With PBE+D3(BJ), we obtain for a 2D form of tungsten molybdenum sulfide (WMo2S6) (space group Cm) (1 ML) a cleavage energy E_cl of 0.54 J/m^2.
Calculations on a 2D form of SbPO4 (space group P2_1/m) (2-layer-thick film) with r2SCAN+D3(BJ) yield a cleavage energy E_cl of 0.57 J/m^2.
With PBE+D3(BJ), we obtain for a 2D form of hafnium zirconium selenide (Hf3ZrSe8) (space group C2/m) (2-layer-thick film) a cleavage energy E_cl of 0.47 J/m^2.
With rev-vdW-DF2, we obtain for a 2D form of MnNiP2S6 (space group C2) (2-layer-thick film) a cleavage energy E_cl of 0.31 J/m^2.
Calculations on a 2D form of bismuth tantalum selenide (BiTaSe4) (space group Cm) (2-layer-thick film) with PBE+D3(BJ) yield a cleavage energy E_cl of 0.45 J/m^2.
With PBE+D3(BJ), we obtain for a sheet of AlOCl (space group Pmmn) (3 layers) a cleavage energy E_cl of 0.24 J/m^2.
Calculations on a 2D form of Al2TeSe (space group R3m) (3-layer-thick film) with PBE+D3(BJ) yield a cleavage energy E_cl of 0.29 J/m^2.
Calculations on a 2D form of Bi4S3Se3 (space group Pm) (2-layer-thick film) with rVV10 yield a cleavage energy E_cl of 0.59 J/m^2.
With PBE+D3(BJ), we obtain for a 2D form of tin platinum sulfide (SnPtS4) (space group P2/m) (1 ML) a cleavage energy E_cl of 0.42 J/m^2.
Calculations on a 2D form of 3R-TaS2 (space group R3m) (3-layer-thick film) with PBE+D3(BJ) yield a cleavage energy E_cl of 0.57 J/m^2.
With PET-MAD-S 1.6+D3(BJ) (machine-learned potential), we obtain for a 2D form of hafnium tin sulfide (HfSnS4) (space group P2/m) (2-layer-thick film) a cleavage energy E_cl of 0.33 J/m^2.
With PBE+D3(BJ), we obtain for a sheet of As2Se3 (space group C2/m) (4 layers) a cleavage energy E_cl of 0.52 J/m^2.
With rev-vdW-DF2, we obtain for a sheet of alpha-SnSe (space group Pnma) (4 layers) (remark: doubtful) a cleavage energy E_cl of 0.46 J/m^2.
With r2SCAN+D3(BJ), we obtain for a sheet of Sb6Se2Te7 (space group C2/m) (1 layer) a cleavage energy E_cl of 0.32 J/m^2.
With PBE+D3(BJ), we obtain for a sheet of CuSnO2 (space group P4mm) (1 layer) a cleavage energy E_cl of 0.36 J/m^2.
Calculations on a sheet of Hf3Zr2S10 (space group C2/m) (2 layers) with rev-vdW-DF2 yield a cleavage energy E_cl of 0.33 J/m^2.
Calculations on a 2D form of 1T-TiTe2 (space group P-3m1) (2-layer-thick film) with PBE+D3(BJ) yield a cleavage energy E_cl of 0.67 J/m^2.
With PET-MAD-S 1.6+D3(BJ) (machine-learned potential), we obtain for a 2D form of MoSSe (space group P-3m1) (2-layer-thick film) a cleavage energy E_cl of 0.48 J/m^2.
With PBE+D3(BJ), we obtain for a 2D form of BiSbSeTe2 (space group R3m) (3-layer-thick film) a cleavage energy E_cl of 0.45 J/m^2.
Calculations on a 2D form of BN (space group Fmm2) (3-layer-thick film) with DFT (LDA) (remark: doubtful: this method may have relaxed the cell to another structure than the given one) yield a cleavage energy E_cl of 0.15 J/m^2.
Calculations on a 2D form of tungsten molybdenum telluride (WMoTe4) (space group Cm) (2-layer-thick film) with rVV10 yield a cleavage energy E_cl of 0.46 J/m^2.
With PBE+D3(BJ), we obtain for a 2D form of niobium molybdenum sulfide (NbMoS4) (space group Cm) (2-layer-thick film) a cleavage energy E_cl of 0.61 J/m^2.
Calculations on a 2D form of tungsten molybdenum sulfide (WMoS4) (space group Pmmn) (1 ML) with SevenNet-l3i5+D3(BJ) (machine-learned potential) yield a cleavage energy E_cl of 0.53 J/m^2.
With PBE+D3(BJ), we obtain for a sheet of Sb2SeTe2 (space group R3m) (1 layer) a cleavage energy E_cl of 0.48 J/m^2.